trigonal SrV$_{2}$PdS$_{8}$ (space group P-3, #147)
functional: LDA+U
remark: doubtful
mean clamped-ion dielectric constant: 17.20
n$_{∞}$ (orientational average): 4.148

tetragonal perovskite BaTiO$_{3}$, (110) biaxial strain, ε = -0.8%
functional: DFT (LDA)
mean clamped-ion dielectric constant: 6.145
n$_{∞}$ (orientational average): 2.479
lab value: unstrained BaTiO3 (P4mm): electronic permittivity = 5.8 (from n squared); unstrained BaTiO3 (perovskite, P4mm): refractive index = 2.4

tetragonal Hf$_{2}$Pt$_{2}$TlSb (space group I-42d, #122)
functional: DFT-PBEsol
remark: doubtful
mean clamped-ion dielectric constant: 18.26
average κ$_{L}$ at 300 K: 7.909 W/m·K
lattice contribution to the thermal conductivity normal to the c axis at 300 K: 8.069 W/m·K
κ$_{L}$,c(300 K): 7.589 W/m·K
directionally averaged lattice thermal conductivity at 300 K without isotope scattering: 7.939 W/m·K
n$_{∞}$ (orientational average): 4.273

BaSrW2O8 (space group I-4m2)
functional: DFT-PBEsol
mean clamped-ion dielectric constant: 3.116
n$_{∞}$ (orientational average): 1.765
double refraction (n$_{e}$ − n$_{o}$): 0.103

cubic ZnTe (space group F-43m, #216), shear strain of +3% between the [001] and [110] directions
functional: PBEsol+U
remark: doubtful
mean clamped-ion dielectric constant: 8.865
n$_{∞}$ (orientational average): 2.977
lab value: ZnTe (F-43m): refractive index = 3.1 (300 K, near the band gap, on its long-wavelength side); unstrained ZnTe (F-43m): electronic permittivity = 7.28 (300 K)

tetragonal Y$_{2}$GeMoO$_{8}$ (space group I-4, #82)
functional: r2SCAN+D3(BJ)
mean clamped-ion dielectric constant: 4.374
n$_{∞}$ (orientational average): 2.091
double refraction (n$_{e}$ − n$_{o}$): -0.080

tetragonal Rb$_{2}$MgGeTe$_{4}$ (space group I-42m, #121), (100) biaxial strain, ε = +1.6%
functional: DFT-PBEsol
remark: doubtful
mean clamped-ion dielectric constant: 6.876
n$_{∞}$ (orientational average): 2.622

orthorhombic Rb$_{3}$AgF$_{4}$ (space group Immm, #71)
functional: DFT-PBEsol
mean clamped-ion dielectric constant: 2.454
n$_{∞}$ (orientational average): 1.567

trigonal Sr$_{3}$As$_{2}$ (space group P-3m1, #164)
functional: DFT (LDA)
remark: doubtful
mean clamped-ion dielectric constant: 9.146
n$_{∞}$ (orientational average): 3.024

tetragonal BaSe$_{2}$ (space group I4/mmm, #139)
functional: DFT-PBEsol
remark: doubtful
mean clamped-ion dielectric constant: 6.370
n$_{∞}$ (orientational average): 2.524

Zn2AlIn3O8 (space group R-3m)
functional: DFT-r2SCAN
mean clamped-ion dielectric constant: 3.969
n$_{∞}$ (orientational average): 1.992
double refraction (n$_{e}$ − n$_{o}$): -0.017

triclinic LuIn$_{2}$AuO$_{6}$ (space group P-1, #2)
functional: DFT-r2SCAN
mean clamped-ion dielectric constant: 5.279
n$_{∞}$ (orientational average): 2.298

triclinic CsKH$_{2}$O$_{2}$ (space group P1, #1)
functional: DFT-r2SCAN
mean clamped-ion dielectric constant: 2.530
n$_{∞}$ (orientational average): 1.590

orthorhombic Cd$_{2}$AlNO$_{2}$ (space group Cmc2$_{1}$, #36)
functional: DFT-r2SCAN
remark: doubtful
mean clamped-ion dielectric constant: 4.867
n$_{∞}$ (orientational average): 2.206

monoclinic BaCa$_{2}$I$_{4}$Br$_{2}$ (space group C2, #5)
functional: DFT-PBEsol
mean clamped-ion dielectric constant: 3.594
n$_{∞}$ (orientational average): 1.896

triclinic BeZn$_{3}$Cd$_{2}$S$_{4}$Se$_{2}$ (space group P1, #1)
functional: DFT-r2SCAN
mean clamped-ion dielectric constant: 5.705
n$_{∞}$ (orientational average): 2.389

ZnCd3S4 (space group P-43m)
functional: r2SCAN+D4
mean clamped-ion dielectric constant: 5.505
n$_{∞}$ (orientational average): 2.346
double refraction (n$_{e}$ − n$_{o}$): 0.000

monoclinic CsHS (space group P2$_{1}$/m, #11)
functional: r2SCAN+D3(BJ)-ATM
mean clamped-ion dielectric constant: 2.688
n$_{∞}$ (orientational average): 1.640

tetragonal MgZnGeSe$_{4}$ (space group I-4, #82), lattice parameters set to ZnCdGeSe$_{4}$ values
functional: r2SCAN+D3(BJ)-ATM
mean clamped-ion dielectric constant: 5.644
n$_{∞}$ (orientational average): 2.376
double refraction (n$_{e}$ − n$_{o}$): 0.069

rhombohedral NaSr$_{2}$InBr$_{6}$ (space group R3, #146)
functional: DFT-r2SCAN
mean clamped-ion dielectric constant: 3.082
n$_{∞}$ (orientational average): 1.756
double refraction (n$_{e}$ − n$_{o}$): -0.024

orthorhombic SrPb$_{3}$S$_{4}$ (space group Cmmm, #65)
functional: DFT-r2SCAN
remark: doubtful
mean clamped-ion dielectric constant: 9.870
n$_{∞}$ (orientational average): 3.142

ZrSnTe4 (space group I-4), on the lattice of TiSnTe4
functional: DFT-r2SCAN
remark: doubtful
mean clamped-ion dielectric constant: 10.79
n$_{∞}$ (orientational average): 3.285

monoclinic HgWO$_{4}$ (space group C2/c, #15)
functional: r2SCAN+D3(BJ)
mean clamped-ion dielectric constant: 4.776
n$_{∞}$ (orientational average): 2.186

Mg3ZnSe4 (space group R-3m)
functional: DFT-PBEsol
remark: doubtful
mean clamped-ion dielectric constant: 7.817
n$_{∞}$ (orientational average): 2.796

monoclinic Na$_{4}$GaI$_{5}$ (space group C2/m, #12)
functional: DFT-r2SCAN
mean clamped-ion dielectric constant: 3.758
n$_{∞}$ (orientational average): 1.939

monoclinic CaV$_{2}$O$_{6}$ (space group C2/m, #12)
functional: r2SCAN+D3(BJ)-ATM
mean clamped-ion dielectric constant: 3.735
n$_{∞}$ (orientational average): 1.933

LaInF6 (space group Fm-3m)
functional: DFT-r2SCAN
mean clamped-ion dielectric constant: 1.959
n$_{∞}$ (orientational average): 1.400
double refraction (n$_{e}$ − n$_{o}$): 0.000

rhombohedral ordered Sc$_{0.5}$In$_{0.5}$N (space group R3m, #160)
functional: DFT-r2SCAN
remark: doubtful
mean clamped-ion dielectric constant: 6.615
n$_{∞}$ (orientational average): 2.572

monoclinic Fr$_{2}$CsK$_{3}$Br$_{6}$ (space group C2/m, #12)
functional: DFT-r2SCAN
mean clamped-ion dielectric constant: 2.507
n$_{∞}$ (orientational average): 1.583

tetragonal Li$_{2}$AgPSe$_{4}$ (space group I-42m, #121)
functional: DFT-r2SCAN
mean clamped-ion dielectric constant: 5.903
n$_{∞}$ (orientational average): 2.430

rhombohedral K$_{2}$SnGeBr$_{6}$ (space group R3, #146), lattice parameters set to Ag$_{2}$SnGeBr$_{6}$ values
functional: DFT-r2SCAN
remark: doubtful: this method may have relaxed the cell to another structure than the given one
mean clamped-ion dielectric constant: 5.177

triclinic Sc$_{4}$LaBi$_{3}$O$_{12}$ (space group P1, #1)
functional: DFT-r2SCAN
mean clamped-ion dielectric constant: 5.147
n$_{∞}$ (orientational average): 2.269